Computed values

Fe2Pd6Ga (space group C2/m, monoclinic) by r2SCAN meta-GGA → ρλ along the worst axis 16.4 ×10⁻¹⁶ Ω m², degree of transport spin polarisation 48 %